With HSE06-D3//r²SCAN+rVV10, we obtain for CH4 on hydroxyl-covered rutile SnO2 (110) with μ1-OH and bridging OH densities of 4.7 and 4.7 nm⁻², respectively (molecularly adsorbed at 0.78 per nm²) (remark: not checked against measurements; depends on the slab's thickness) an adsorption energy (negative if bound) of -0.18 eV. Calculations on the reaction Ga(hfac)3* → Ga vacancy + Ga(hfac)3(g) at a top Ga atom (originally bonded to 5 F) on GaF3(01-12) at its fivefold site (2.01 nm² cell) with ωB97M-V//r²SCAN+rVV10 (remark: not checked against measurements; a state may be metastable; crowded by its periodic images) yield a desorption energy of the etch product of 2.76 eV. With ωB97M-V//ωB97X-D3(BJ), we obtain for gaseous TiCpCl3 (name: trichloro(cyclopentadienyl)titanium) a C 2p share of the orbital emptied by vertical ionization of 60 %, a Cl 3p share of the orbital emptied by vertical ionization of 30 %, a Ti 3d share of the orbital emptied by vertical ionization of 8 % and a root-mean-square radius of the orbital emptied by vertical ionization of 2.2 Å. Calculations on a slab model of the tetragonal HfO2 (101) surface (P42/nmc, free-standing, 6 cation layers) (bare slab with 1 Ba replacing Hf in the second cation layer and 1 oxygen vacancy per 45 Å² in-plane cell, indices in the 3.6 × 3.6 × 5.2 Å basis) with one-shot HSE06 on r²SCAN+rVV10 orbitals and geometries (remark: not checked against measurements; the doped film is only metastable; the k-mesh can miss a band edge) yield an ionisation energy (face near the dopants) of 7.32 eV, an ionisation energy (far face) of 7.91 eV, an electron affinity (face near the dopants) of 1.85 eV, an electron affinity (far face) of 2.44 eV and a calculated band gap (counting any surface states) of 5.47 eV. Calculations on Li interstitial migration in cubic BAs (path: the lowest for long-range travel, charge +1) with HSE06 (remark: not checked against measurements) yield a lowest principal value of the saddle's elastic dipole less the ground state's orientation average (positive if it expands the crystal) of -2.2 eV, a middle principal value of the saddle's elastic dipole less the ground state's orientation average (positive if it expands the crystal) of 4.7 eV and a highest principal value of the saddle's elastic dipole less the ground state's orientation average (positive if it expands the crystal) of 4.7 eV. Calculations on an O vacancy (charge +1; the missing O was bonded to 1 In and 2 Zn; nearest metals Zn at 1.9 Å, Zn at 1.9 Å, In at 2.3 Å, Zn at 2.8 Å and Zn at 3.1 Å) in non-crystalline In–Ga–Zn oxide with [In]:[Ga]:[Zn] = 5:1:6 with HSE06 on r²SCAN geometries (remark: not checked against measurements; a learned potential made the glass; it may ionize in a larger cell; this form is never the stable one in HSE06) yield a standard deviation of the whole ESR pattern from In, Ga and H hyperfine splittings of 29.7 mT, a standard deviation of the whole ESR pattern from In, Ga and H hyperfine splittings (without the nucleus that adds most) of 19.3 mT and a participation ratio of the spin (as a share of a cell of about 160 atoms) of 0.078. With r²SCAN, we obtain for GaAs (F-43m) (in tension along [210], other stresses relaxed) a true tensile stress (at 30% tensile strain) of 14.3 GPa. Calculations on SiH3 adsorption on Si(100)-2×1 with a single Cl on each atom of every dimer (coverage 0.85 per nm², reacted: SiH3Cl (with Cl from the surface, unbound)) with RPBE-D3//r²SCAN+rVV10 (remark: not checked against measurements; other products may be lower) yield a reactive adsorption energy from the gas (negative if exothermic) of -0.74 eV.